Compound & Symmetry & Method & Remark & Result \\
\hline
Cr$_2$MoV & F$\bar{4}$3m, No. 216 & r2SCAN meta-GGA & - & average QTAIM charge of V 0.58 e; average QTAIM charge of Mo -0.66 e; average QTAIM charge of Cr 0.04 e \\
AgCoY$_3$ & P$\bar{1}$, No. 2 & r2SCAN meta-GGA & metallic, and in good metals electrons carry most of the heat & Pugh's ductility index (B/G) 3.38; longitudinal sound velocity 3.62 km/s; sound velocity v$_T$ (shear mode) 1.67 km/s; mean acoustic wave velocity 1.88 km/s; Debye temperature (Θ$_D$) 192 K; glass limit of κ$_{lat}$ 0.45 W/m·K \\
BiSn$_4$In & C2/m, No. 12 & r2SCAN meta-GGA & - & imaginary part of the interband dielectric function at 0.5 eV 214; imaginary part of the interband dielectric function at 0.75 eV 131; imaginary part of the interband dielectric function at 1 eV 81; imaginary part of the interband dielectric function at 1.25 eV 55; imaginary part of the interband dielectric function at 1.5 eV 40; imaginary part of the interband dielectric function at 2 eV 23 \\
TiYSbO$_6$ & P$\bar{3}$1c, No. 163 & HSE06 hybrid DFT & - & calculated electronic band gap 4.8 eV \\
Ho3Cu4Sn4 & Immm & r2SCAN meta-GGA & - & mean Bader atomic volume of holmium 17.3 Å3; mean Bader atomic volume of copper 16.1 Å3; mean Bader atomic volume of tin 26.6 Å3 \\
Ga$_2$Ba$_2$Ge$_2$P & C2/m, No. 12 & r2SCAN meta-GGA & - & density of states at the Fermi level 0.21 per eV per atom \\
WPt3 & I4/mmm & r2SCAN meta-GGA & - & unscreened Drude plasma frequency ħω_p 5.09 eV; unscreened plasma energy (minimum over polarisation directions) 3.95 eV; fraction of incident sunlight absorbed by an opaque specimen 39 %; luminous transmittance of a 10 nm thick film 12 %; spectral width of the indefinite-permittivity range 0.00 eV; interband ε$_2$ averaged over 800–2500 nm 36 \\
VGdO$_3$ & P$\bar{1}$, No. 2 & HSE06 hybrid DFT & - & max. abs. magnetic moment per Gd atom (within atomic spheres) 6.83 μB; max. abs. magnetic moment per V atom (within atomic spheres) 1.54 μB \\
ULi$_6$S$_6$ & R$\bar{3}$m, No. 166 & r2SCAN meta-GGA & - & in-plane (ab) hole effective mass 0.87 m_0; c-axis hole effective mass 1.4 m_0 \\
MnFeIrSi & F-43m & r2SCAN meta-GGA & - & mean Bader atomic volume of manganese 9.2 Å3; mean Bader atomic volume of iron 10.8 Å3; mean Bader atomic volume of iridium 18.7 Å3; mean Bader atomic volume of silicon 10.6 Å3 \\
TiLiKS$_3$ & C2/c, No. 15 & r2SCAN meta-GGA & - & ΔE(VB1–VB2) 0.31 eV \\
K$_3$PO$_3$Se & P2$_1$/m, No. 11 & HSE06 hybrid DFT & - & calculated electronic band gap 4.5 eV \\